compound & space group & system & theory & remark & result \\
\hline
monoclinic SrCoS2O8 & C2/m & with the lattice vectors of BaCoS2O8 & HSE06 & - & mean distance to the nearest neighbour 1.615 Å; mean distance from the Sr site to its 10 nearest neighbours 2.875 Å \\
orthorhombic Mg3Mo2WRh6 & Cmmm & - & SOGGA & - & density of states within about 0.4 eV of the Fermi level 0.612 states/eV per atom; energy of mixing from MgWRh2 and MgMoRh2 in the P4/mmm structure -2.415 meV/atom \\
trigonal CdHgZn2Se4 & P3m1 & - & TM & - & hole mass (harmonic mean over directions) 0.163 m_e \\
monoclinic Al4N2PAs & Pm & - & r²SCAN & without LO-TO splitting & top optical phonon 664 cm⁻¹ \\